Computed values

Ba3(BO3)P (space group P6_3/mmc, #194), temperature: 300, mass of: P, mass: 121.8; Boltzmann equation in r²SCAN+rVV10, with P's mass set to 121.8; share of the lattice thermal conductivity that is tunnelling between modes at 300 K by the Boltzmann equation in r2SCAN, with one element's mass changed 8.42 %; share of the heat-carrying phonons' scattering that is by four-phonon collisions at 300 K by the Boltzmann equation in r2SCAN, with one element's mass changed 12.1 %; free path beyond which half of the heat is carried at 300 K by the Boltzmann equation in r2SCAN, with one element's mass changed 14.4 nm; lattice thermal conductivity along a at 300 K by the Boltzmann equation in r2SCAN, with one element's mass changed 1.82 W/(m K); lattice thermal conductivity along b at 300 K by the Boltzmann equation in r2SCAN, with one element's mass changed 1.82 W/(m K); lattice thermal conductivity along c at 300 K by the Boltzmann equation in r2SCAN, with one element's mass changed 1.41 W/(m K)
pyrite-type cadmium peroxide, temperature: 300, mass of: O, mass: 8.0; Boltzmann equation in r²SCAN, with O's mass set to 8; share of the lattice thermal conductivity that is tunnelling between modes at 300 K by the Boltzmann equation in r2SCAN, with one element's mass changed 2.62 %; share of the heat-carrying phonons' scattering that is by four-phonon collisions at 300 K by the Boltzmann equation in r2SCAN, with one element's mass changed 7.4 %; free path beyond which half of the heat is carried at 300 K by the Boltzmann equation in r2SCAN, with one element's mass changed 87.4 nm; lattice thermal conductivity along a at 300 K by the Boltzmann equation in r2SCAN, with one element's mass changed 12.95 W/(m K); lattice thermal conductivity along b at 300 K by the Boltzmann equation in r2SCAN, with one element's mass changed 12.95 W/(m K); lattice thermal conductivity along c at 300 K by the Boltzmann equation in r2SCAN, with one element's mass changed 12.95 W/(m K)
PtSiSb (space group Pbca, #61), temperature: 300, mass of: Si, mass: 121.8; Boltzmann equation in r²SCAN+rVV10, with Si's mass set to 121.8; share of the lattice thermal conductivity that is tunnelling between modes at 300 K by the Boltzmann equation in r2SCAN, with one element's mass changed 0.98 %; share of the heat-carrying phonons' scattering that is by four-phonon collisions at 300 K by the Boltzmann equation in r2SCAN, with one element's mass changed 2.9 %; free path beyond which half of the heat is carried at 300 K by the Boltzmann equation in r2SCAN, with one element's mass changed 107.9 nm; lattice thermal conductivity along a at 300 K by the Boltzmann equation in r2SCAN, with one element's mass changed 13.66 W/(m K); lattice thermal conductivity along b at 300 K by the Boltzmann equation in r2SCAN, with one element's mass changed 11.11 W/(m K); lattice thermal conductivity along c at 300 K by the Boltzmann equation in r2SCAN, with one element's mass changed 9.22 W/(m K)
Zn4SeS3 (space group P-43m), temperature: 300, mass of: S, mass: 79.0; Boltzmann equation in r²SCAN, with S's mass set to 79; share of the lattice thermal conductivity that is tunnelling between modes at 300 K by the Boltzmann equation in r2SCAN, with one element's mass changed 1.77 %; share of the heat-carrying phonons' scattering that is by four-phonon collisions at 300 K by the Boltzmann equation in r2SCAN, with one element's mass changed 15.5 %; free path beyond which half of the heat is carried at 300 K by the Boltzmann equation in r2SCAN, with one element's mass changed 105.1 nm; lattice thermal conductivity along a at 300 K by the Boltzmann equation in r2SCAN, with one element's mass changed 20.34 W/(m K); lattice thermal conductivity along b at 300 K by the Boltzmann equation in r2SCAN, with one element's mass changed 20.34 W/(m K); lattice thermal conductivity along c at 300 K by the Boltzmann equation in r2SCAN, with one element's mass changed 20.34 W/(m K)
gallium tin telluride (Ga2SnTe) (space group I-42d, #122), temperature: 300, mass of: Ga, mass: 114.8; Boltzmann equation in r²SCAN+rVV10, with Ga's mass set to 114.8; share of the lattice thermal conductivity that is tunnelling between modes at 300 K by the Boltzmann equation in r2SCAN, with one element's mass changed 1.96 %; share of the heat-carrying phonons' scattering that is by four-phonon collisions at 300 K by the Boltzmann equation in r2SCAN, with one element's mass changed 13.9 %; free path beyond which half of the heat is carried at 300 K by the Boltzmann equation in r2SCAN, with one element's mass changed 106.3 nm; lattice thermal conductivity along a at 300 K by the Boltzmann equation in r2SCAN, with one element's mass changed 7.22 W/(m K); lattice thermal conductivity along b at 300 K by the Boltzmann equation in r2SCAN, with one element's mass changed 7.22 W/(m K); lattice thermal conductivity along c at 300 K by the Boltzmann equation in r2SCAN, with one element's mass changed 6.16 W/(m K)
AgCuGa2Te2S2 (space group C2), temperature: 300, mass of: S, mass: 79.0; Boltzmann equation in r²SCAN+rVV10, with S's mass set to 79; share of the lattice thermal conductivity that is tunnelling between modes at 300 K by the Boltzmann equation in r2SCAN, with one element's mass changed 9.64 %; share of the heat-carrying phonons' scattering that is by four-phonon collisions at 300 K by the Boltzmann equation in r2SCAN, with one element's mass changed 20.5 %; free path beyond which half of the heat is carried at 300 K by the Boltzmann equation in r2SCAN, with one element's mass changed 14.5 nm; lattice thermal conductivity along a at 300 K by the Boltzmann equation in r2SCAN, with one element's mass changed 1.20 W/(m K); lattice thermal conductivity along b at 300 K by the Boltzmann equation in r2SCAN, with one element's mass changed 1.01 W/(m K); lattice thermal conductivity along c at 300 K by the Boltzmann equation in r2SCAN, with one element's mass changed 1.33 W/(m K)
Cd5TeS4 (space group I-4, #82), temperature: 300, mass of: Te, mass: 32.1; Boltzmann equation in r²SCAN, with Te's mass set to 32.1; share of the lattice thermal conductivity that is tunnelling between modes at 300 K by the Boltzmann equation in r2SCAN, with one element's mass changed 1.49 %; share of the heat-carrying phonons' scattering that is by four-phonon collisions at 300 K by the Boltzmann equation in r2SCAN, with one element's mass changed 29.3 %; free path beyond which half of the heat is carried at 300 K by the Boltzmann equation in r2SCAN, with one element's mass changed 190.9 nm; lattice thermal conductivity along a at 300 K by the Boltzmann equation in r2SCAN, with one element's mass changed 8.93 W/(m K); lattice thermal conductivity along b at 300 K by the Boltzmann equation in r2SCAN, with one element's mass changed 8.93 W/(m K); lattice thermal conductivity along c at 300 K by the Boltzmann equation in r2SCAN, with one element's mass changed 7.74 W/(m K)
Zn2GeSiN4 (space group P2_1, #4), temperature: 300, mass of: Si, mass: 72.6; Boltzmann equation in r²SCAN, with Si's mass set to 72.6; share of the lattice thermal conductivity that is tunnelling between modes at 300 K by the Boltzmann equation in r2SCAN, with one element's mass changed 0.36 %; share of the heat-carrying phonons' scattering that is by four-phonon collisions at 300 K by the Boltzmann equation in r2SCAN, with one element's mass changed 3.4 %; free path beyond which half of the heat is carried at 300 K by the Boltzmann equation in r2SCAN, with one element's mass changed 438.4 nm; lattice thermal conductivity along a at 300 K by the Boltzmann equation in r2SCAN, with one element's mass changed 53.94 W/(m K); lattice thermal conductivity along b at 300 K by the Boltzmann equation in r2SCAN, with one element's mass changed 61.62 W/(m K); lattice thermal conductivity along c at 300 K by the Boltzmann equation in r2SCAN, with one element's mass changed 54.12 W/(m K)
zinc-blende ZnSe (space group F-43m, #216), temperature: 300, mass of: Zn, mass: 24.3; Boltzmann equation in r²SCAN+rVV10, with Zn's mass set to 24.3; share of the lattice thermal conductivity that is tunnelling between modes at 300 K by the Boltzmann equation in r2SCAN, with one element's mass changed 0.77 %; share of the heat-carrying phonons' scattering that is by four-phonon collisions at 300 K by the Boltzmann equation in r2SCAN, with one element's mass changed 18.6 %; free path beyond which half of the heat is carried at 300 K by the Boltzmann equation in r2SCAN, with one element's mass changed 209.3 nm; lattice thermal conductivity along a at 300 K by the Boltzmann equation in r2SCAN, with one element's mass changed 34.21 W/(m K); lattice thermal conductivity along b at 300 K by the Boltzmann equation in r2SCAN, with one element's mass changed 34.21 W/(m K); lattice thermal conductivity along c at 300 K by the Boltzmann equation in r2SCAN, with one element's mass changed 34.21 W/(m K)
Ag2CdSnTe3Se (space group Cm), temperature: 300, mass of: Ag, mass: 63.5; Boltzmann equation in r²SCAN+rVV10, with Ag's mass set to 63.5; share of the lattice thermal conductivity that is tunnelling between modes at 300 K by the Boltzmann equation in r2SCAN, with one element's mass changed 13.69 %; share of the heat-carrying phonons' scattering that is by four-phonon collisions at 300 K by the Boltzmann equation in r2SCAN, with one element's mass changed 30.7 %; free path beyond which half of the heat is carried at 300 K by the Boltzmann equation in r2SCAN, with one element's mass changed 16.6 nm; lattice thermal conductivity along a at 300 K by the Boltzmann equation in r2SCAN, with one element's mass changed 0.94 W/(m K); lattice thermal conductivity along b at 300 K by the Boltzmann equation in r2SCAN, with one element's mass changed 0.91 W/(m K); lattice thermal conductivity along c at 300 K by the Boltzmann equation in r2SCAN, with one element's mass changed 0.79 W/(m K)
BeZnSi2P4 (space group I-4), temperature: 300, grain: 20, mass of: Zn, mass: 24.3; Boltzmann equation in r²SCAN, with Zn's mass set to 24.3; share of the lattice thermal conductivity that is tunnelling between modes at 300 K by the Boltzmann equation in r2SCAN, with one element's mass changed 0.12 %; share of the heat-carrying phonons' scattering that is by four-phonon collisions at 300 K by the Boltzmann equation in r2SCAN, with one element's mass changed 5.1 %; free path beyond which half of the heat is carried at 300 K by the Boltzmann equation in r2SCAN, with one element's mass changed 366.0 nm; lattice thermal conductivity along a at 300 K by the Boltzmann equation in r2SCAN, with one element's mass changed 70.60 W/(m K); lattice thermal conductivity along b at 300 K by the Boltzmann equation in r2SCAN, with one element's mass changed 70.60 W/(m K); lattice thermal conductivity along c at 300 K by the Boltzmann equation in r2SCAN, with one element's mass changed 72.22 W/(m K)
Ag2ZnSiTe4 (space group I-42m), temperature: 300, mass of: Ag, mass: 63.5; Boltzmann equation in r²SCAN+rVV10, with Ag's mass set to 63.5; share of the lattice thermal conductivity that is tunnelling between modes at 300 K by the Boltzmann equation in r2SCAN, with one element's mass changed 7.79 %; share of the heat-carrying phonons' scattering that is by four-phonon collisions at 300 K by the Boltzmann equation in r2SCAN, with one element's mass changed 23.4 %; free path beyond which half of the heat is carried at 300 K by the Boltzmann equation in r2SCAN, with one element's mass changed 14.7 nm; lattice thermal conductivity along a at 300 K by the Boltzmann equation in r2SCAN, with one element's mass changed 1.58 W/(m K); lattice thermal conductivity along b at 300 K by the Boltzmann equation in r2SCAN, with one element's mass changed 1.58 W/(m K); lattice thermal conductivity along c at 300 K by the Boltzmann equation in r2SCAN, with one element's mass changed 1.08 W/(m K)
β-NaFeO2-type magnesium tin nitride, temperature: 300, mass of: Mg, mass: 65.4; Boltzmann equation in r²SCAN, with Mg's mass set to 65.4; share of the lattice thermal conductivity that is tunnelling between modes at 300 K by the Boltzmann equation in r2SCAN, with one element's mass changed 0.39 %; share of the heat-carrying phonons' scattering that is by four-phonon collisions at 300 K by the Boltzmann equation in r2SCAN, with one element's mass changed 3.4 %; free path beyond which half of the heat is carried at 300 K by the Boltzmann equation in r2SCAN, with one element's mass changed 230.6 nm; lattice thermal conductivity along a at 300 K by the Boltzmann equation in r2SCAN, with one element's mass changed 48.95 W/(m K); lattice thermal conductivity along b at 300 K by the Boltzmann equation in r2SCAN, with one element's mass changed 45.90 W/(m K); lattice thermal conductivity along c at 300 K by the Boltzmann equation in r2SCAN, with one element's mass changed 54.61 W/(m K)
chalcopyrite copper aluminium disulphide (space group I-42d, #122), temperature: 300, mass of: Cu, mass: 6.9; Boltzmann equation in r²SCAN+rVV10, with Cu's mass set to 6.9; share of the lattice thermal conductivity that is tunnelling between modes at 300 K by the Boltzmann equation in r2SCAN, with one element's mass changed 0.54 %; share of the heat-carrying phonons' scattering that is by four-phonon collisions at 300 K by the Boltzmann equation in r2SCAN, with one element's mass changed 17.2 %; free path beyond which half of the heat is carried at 300 K by the Boltzmann equation in r2SCAN, with one element's mass changed 398.8 nm; lattice thermal conductivity along a at 300 K by the Boltzmann equation in r2SCAN, with one element's mass changed 45.58 W/(m K); lattice thermal conductivity along b at 300 K by the Boltzmann equation in r2SCAN, with one element's mass changed 45.58 W/(m K); lattice thermal conductivity along c at 300 K by the Boltzmann equation in r2SCAN, with one element's mass changed 50.06 W/(m K)
Mg2Si2Sb3P (space group C2), temperature: 300, mass of: Si, mass: 72.6; Boltzmann equation in r²SCAN, with Si's mass set to 72.6; share of the lattice thermal conductivity that is tunnelling between modes at 300 K by the Boltzmann equation in r2SCAN, with one element's mass changed 0.50 %; share of the heat-carrying phonons' scattering that is by four-phonon collisions at 300 K by the Boltzmann equation in r2SCAN, with one element's mass changed 9.4 %; free path beyond which half of the heat is carried at 300 K by the Boltzmann equation in r2SCAN, with one element's mass changed 238.4 nm; lattice thermal conductivity along a at 300 K by the Boltzmann equation in r2SCAN, with one element's mass changed 10.59 W/(m K); lattice thermal conductivity along b at 300 K by the Boltzmann equation in r2SCAN, with one element's mass changed 10.13 W/(m K); lattice thermal conductivity along c at 300 K by the Boltzmann equation in r2SCAN, with one element's mass changed 9.48 W/(m K)
Mg2GaPN4 (space group Pmn2_1, #31), temperature: 300, mass of: Ga, mass: 27.0; Boltzmann equation in r²SCAN, with Ga's mass set to 27; share of the lattice thermal conductivity that is tunnelling between modes at 300 K by the Boltzmann equation in r2SCAN, with one element's mass changed 0.52 %; share of the heat-carrying phonons' scattering that is by four-phonon collisions at 300 K by the Boltzmann equation in r2SCAN, with one element's mass changed 2.0 %; free path beyond which half of the heat is carried at 300 K by the Boltzmann equation in r2SCAN, with one element's mass changed 162.4 nm; lattice thermal conductivity along a at 300 K by the Boltzmann equation in r2SCAN, with one element's mass changed 58.89 W/(m K); lattice thermal conductivity along b at 300 K by the Boltzmann equation in r2SCAN, with one element's mass changed 42.26 W/(m K); lattice thermal conductivity along c at 300 K by the Boltzmann equation in r2SCAN, with one element's mass changed 62.43 W/(m K)
ruthenium silicide (RuSi2) (space group Cmce, #64), temperature: 300, mass of: Ru, mass: 90.0; Boltzmann equation in r²SCAN, with Ru's mass set to 90; share of the lattice thermal conductivity that is tunnelling between modes at 300 K by the Boltzmann equation in r2SCAN, with one element's mass changed 2.33 %; share of the heat-carrying phonons' scattering that is by four-phonon collisions at 300 K by the Boltzmann equation in r2SCAN, with one element's mass changed 1.9 %; free path beyond which half of the heat is carried at 300 K by the Boltzmann equation in r2SCAN, with one element's mass changed 62.9 nm; lattice thermal conductivity along a at 300 K by the Boltzmann equation in r2SCAN, with one element's mass changed 22.26 W/(m K); lattice thermal conductivity along b at 300 K by the Boltzmann equation in r2SCAN, with one element's mass changed 20.71 W/(m K); lattice thermal conductivity along c at 300 K by the Boltzmann equation in r2SCAN, with one element's mass changed 20.06 W/(m K)
Cu2Ga2Te3S (space group C2), temperature: 300, mass of: Te, mass: 79.0; Boltzmann equation in r²SCAN, with Te's mass set to 79; share of the lattice thermal conductivity that is tunnelling between modes at 300 K by the Boltzmann equation in r2SCAN, with one element's mass changed 1.51 %; share of the heat-carrying phonons' scattering that is by four-phonon collisions at 300 K by the Boltzmann equation in r2SCAN, with one element's mass changed 10.5 %; free path beyond which half of the heat is carried at 300 K by the Boltzmann equation in r2SCAN, with one element's mass changed 162.3 nm; lattice thermal conductivity along a at 300 K by the Boltzmann equation in r2SCAN, with one element's mass changed 6.86 W/(m K); lattice thermal conductivity along b at 300 K by the Boltzmann equation in r2SCAN, with one element's mass changed 6.05 W/(m K); lattice thermal conductivity along c at 300 K by the Boltzmann equation in r2SCAN, with one element's mass changed 6.16 W/(m K)
BaLu2O4 (space group Pnma), temperature: 300, grain: 20, mass of: O, mass: 60.0; Boltzmann equation in r²SCAN, with O's mass set to 60; share of the lattice thermal conductivity that is tunnelling between modes at 300 K by the Boltzmann equation in r2SCAN, with one element's mass changed 9.00 %; share of the heat-carrying phonons' scattering that is by four-phonon collisions at 300 K by the Boltzmann equation in r2SCAN, with one element's mass changed 5.5 %; free path beyond which half of the heat is carried at 300 K by the Boltzmann equation in r2SCAN, with one element's mass changed 21.6 nm; lattice thermal conductivity along a at 300 K by the Boltzmann equation in r2SCAN, with one element's mass changed 3.16 W/(m K); lattice thermal conductivity along b at 300 K by the Boltzmann equation in r2SCAN, with one element's mass changed 6.56 W/(m K); lattice thermal conductivity along c at 300 K by the Boltzmann equation in r2SCAN, with one element's mass changed 2.83 W/(m K)
yttrium indium sulfide (Y3InS6) (space group R3, #146), temperature: 300, mass of: Y, mass: 45.0; Boltzmann equation in r²SCAN, with Y's mass set to 45; share of the lattice thermal conductivity that is tunnelling between modes at 300 K by the Boltzmann equation in r2SCAN, with one element's mass changed 11.00 %; share of the heat-carrying phonons' scattering that is by four-phonon collisions at 300 K by the Boltzmann equation in r2SCAN, with one element's mass changed 6.0 %; free path beyond which half of the heat is carried at 300 K by the Boltzmann equation in r2SCAN, with one element's mass changed 40.9 nm; lattice thermal conductivity along a at 300 K by the Boltzmann equation in r2SCAN, with one element's mass changed 2.55 W/(m K); lattice thermal conductivity along b at 300 K by the Boltzmann equation in r2SCAN, with one element's mass changed 2.55 W/(m K); lattice thermal conductivity along c at 300 K by the Boltzmann equation in r2SCAN, with one element's mass changed 2.84 W/(m K)
CdZnSn2As4 (space group I-4), temperature: 300, mass of: Zn, mass: 112.4; Boltzmann equation in r²SCAN+rVV10, with Zn's mass set to 112.4; share of the lattice thermal conductivity that is tunnelling between modes at 300 K by the Boltzmann equation in r2SCAN, with one element's mass changed 1.11 %; share of the heat-carrying phonons' scattering that is by four-phonon collisions at 300 K by the Boltzmann equation in r2SCAN, with one element's mass changed 19.8 %; free path beyond which half of the heat is carried at 300 K by the Boltzmann equation in r2SCAN, with one element's mass changed 270.0 nm; lattice thermal conductivity along a at 300 K by the Boltzmann equation in r2SCAN, with one element's mass changed 11.47 W/(m K); lattice thermal conductivity along b at 300 K by the Boltzmann equation in r2SCAN, with one element's mass changed 11.47 W/(m K); lattice thermal conductivity along c at 300 K by the Boltzmann equation in r2SCAN, with one element's mass changed 11.46 W/(m K)
chalcopyrite magnesium silicon arsenide (space group I-42d, #122), temperature: 300, mass of: Si, mass: 118.7; Boltzmann equation in r²SCAN, with Si's mass set to 118.7; share of the lattice thermal conductivity that is tunnelling between modes at 300 K by the Boltzmann equation in r2SCAN, with one element's mass changed 0.85 %; share of the heat-carrying phonons' scattering that is by four-phonon collisions at 300 K by the Boltzmann equation in r2SCAN, with one element's mass changed 7.5 %; free path beyond which half of the heat is carried at 300 K by the Boltzmann equation in r2SCAN, with one element's mass changed 160.0 nm; lattice thermal conductivity along a at 300 K by the Boltzmann equation in r2SCAN, with one element's mass changed 14.53 W/(m K); lattice thermal conductivity along b at 300 K by the Boltzmann equation in r2SCAN, with one element's mass changed 14.53 W/(m K); lattice thermal conductivity along c at 300 K by the Boltzmann equation in r2SCAN, with one element's mass changed 15.87 W/(m K)
calcium zirconium oxide (Ca2ZrO4) (space group Pbam, #55), temperature: 300, mass of: Ca, mass: 137.3; Boltzmann equation in r²SCAN, with Ca's mass set to 137.3; share of the lattice thermal conductivity that is tunnelling between modes at 300 K by the Boltzmann equation in r2SCAN, with one element's mass changed 4.81 %; share of the heat-carrying phonons' scattering that is by four-phonon collisions at 300 K by the Boltzmann equation in r2SCAN, with one element's mass changed 5.1 %; free path beyond which half of the heat is carried at 300 K by the Boltzmann equation in r2SCAN, with one element's mass changed 39.4 nm; lattice thermal conductivity along a at 300 K by the Boltzmann equation in r2SCAN, with one element's mass changed 5.80 W/(m K); lattice thermal conductivity along b at 300 K by the Boltzmann equation in r2SCAN, with one element's mass changed 5.68 W/(m K); lattice thermal conductivity along c at 300 K by the Boltzmann equation in r2SCAN, with one element's mass changed 10.05 W/(m K)
KInTe2 (space group I4/mcm), temperature: 300, mass of: K, mass: 85.5; Boltzmann equation in r²SCAN+rVV10, with K's mass set to 85.5; share of the lattice thermal conductivity that is tunnelling between modes at 300 K by the Boltzmann equation in r2SCAN, with one element's mass changed 5.11 %; share of the heat-carrying phonons' scattering that is by four-phonon collisions at 300 K by the Boltzmann equation in r2SCAN, with one element's mass changed 16.6 %; free path beyond which half of the heat is carried at 300 K by the Boltzmann equation in r2SCAN, with one element's mass changed 13.5 nm; lattice thermal conductivity along a at 300 K by the Boltzmann equation in r2SCAN, with one element's mass changed 0.91 W/(m K); lattice thermal conductivity along b at 300 K by the Boltzmann equation in r2SCAN, with one element's mass changed 0.91 W/(m K); lattice thermal conductivity along c at 300 K by the Boltzmann equation in r2SCAN, with one element's mass changed 2.23 W/(m K)